DFT results

According to r2SCAN, ordered Mg0.75Hg0.25S (Pmn21) has a lattice vibrational free energy at 50 K of 41 meV/atom, a lattice vibrational free energy at 100 K of 37 meV/atom, a lattice vibrational free energy at 200 K of 20 meV/atom, a lattice vibrational free energy at 298 K of -6 meV/atom, a lattice vibrational free energy at 600 K of -127 meV/atom and a lattice vibrational free energy at 1000 K of -347 meV/atom. According to r2SCAN, MnRh2Te2Se2 (C2/m) has a lattice vibrational free energy at 50 K of 26 meV/atom, a lattice vibrational free energy at 100 K of 22 meV/atom, a lattice vibrational free energy at 200 K of 1 meV/atom, a lattice vibrational free energy at 298 K of -32 meV/atom, a lattice vibrational free energy at 600 K of -176 meV/atom and a lattice vibrational free energy at 1000 K of -426 meV/atom. According to r2SCAN, SrSbAsO6 (P312) has a lattice vibrational free energy at 50 K of 74 meV/atom, a lattice vibrational free energy at 100 K of 72 meV/atom, a lattice vibrational free energy at 200 K of 64 meV/atom, a lattice vibrational free energy at 298 K of 49 meV/atom, a lattice vibrational free energy at 600 K of -31 meV/atom and a lattice vibrational free energy at 1000 K of -192 meV/atom. According to r2SCAN, half-Heusler SnAuSc has a lattice vibrational free energy at 50 K of 27 meV/atom, a lattice vibrational free energy at 100 K of 22 meV/atom, a lattice vibrational free energy at 200 K of 0.0 meV/atom, a lattice vibrational free energy at 298 K of -33 meV/atom, a lattice vibrational free energy at 600 K of -177 meV/atom and a lattice vibrational free energy at 1000 K of -428 meV/atom.